First-principles data

Sr2Pd3CuSn4 in P-4m2 | r2SCAN | plasma energy ħω_p 4.84 eV | v$_F$,rms 6.79 ×10⁵ m/s | product of resistivity and mean free path 14.8 ×10⁻¹⁶ Ω m² | lowest plasma frequency ω$_p$ 3.40 eV | maximum plasma frequency 5.42 eV | ρ$_{0λ}$ along the best axis 11.6 ×10⁻¹⁶ Ω m²
Pd$_2$VSe$_4$ in C2/m | r2SCAN | plasma energy ħω_p 2.70 eV | v$_F$,rms 3.29 ×10⁵ m/s | product of resistivity and mean free path 24.4 ×10⁻¹⁶ Ω m² | lowest plasma frequency ω$_p$ 1.93 eV | maximum plasma frequency 3.41 eV | ρ$_{0λ}$ along the best axis 15.4 ×10⁻¹⁶ Ω m²
Ti$_5$InBi$_2$ in I4/mcm | r2SCAN | plasma energy ħω_p 2.03 eV | v$_F$,rms 1.98 ×10⁵ m/s | product of resistivity and mean free path 26.5 ×10⁻¹⁶ Ω m² | lowest plasma frequency ω$_p$ 1.36 eV | maximum plasma frequency 2.94 eV | ρ$_{0λ}$ along the best axis 14.0 ×10⁻¹⁶ Ω m²
Mg$_2$NiSn$_2$ in I4$_1$/amd | r2SCAN | plasma energy ħω_p 5.63 eV | v$_F$,rms 7.72 ×10⁵ m/s | product of resistivity and mean free path 12.7 ×10⁻¹⁶ Ω m² | lowest plasma frequency ω$_p$ 3.92 eV | maximum plasma frequency 6.31 eV | ρ$_{0λ}$ along the best axis 10.4 ×10⁻¹⁶ Ω m²